Task: estimate the LDA result for monoclinic MgZnSi2N4 (space group P21, No. 4) (-4.5% uniaxial strain along [001]) (remark: doubtful).
Answer: direction-averaged hole mass m_h (harmonic mean) 1.362 m₀

Task: estimate the PBE result for rhombohedral Pb3CdS4 (space group R-3m, No. 166) (+3% biaxial strain in the (0001) plane, other dimensions held).
Answer: direction-averaged hole mass m_h (harmonic mean) 0.356 m₀, E_strained − E_unstrained 16.52 meV per atom and mean biaxial stress (tension positive) 3.381 GPa

Q: What does LDA give for monoclinic GaAlO3 (space group Cm, No. 8) (+3.6% shear strain between [001] and [010])?
A: The direction-averaged hole mass m_h (harmonic mean) is 3.221 m₀.

Task: estimate the GLLB-SC result for a two-dimensional (2D) nanosheet of GeS (-1.2% biaxial strain in its plane).
Answer: direction-averaged hole mass m_h (harmonic mean) 0.712 m₀